IrCo2Al, (110) film, about 7 Å thick by HSE -> density of states N(E) averaged over approximately E_F ± 0.2 eV 0.293 states/eV per atom, spin polarization near the Fermi level 6.05 %, maximum local spin moment 1.845 μ_B
Sr2SnSb2 [P4/mbm, tetragonal] by GGA-PBEsol -> lowest optical phonon frequency at Γ (imaginary shown as negative) 30.45 cm-1
ordered Mg0.5Zn0.5Se [Cm, monoclinic], neutral Mg vacancy (site 2 of 2), +0.8% biaxial strain in the (10-10) plane (cubic {211}), 32-atom supercell, referenced to the pure elements by GGA-PBEsol -> defect formation energy 4.8 eV
Sc2Cu2Sn (110) surface [Cmmm, orthorhombic], 11.8 Å thick by LDA -> theoretical band gap E_g 0.0 eV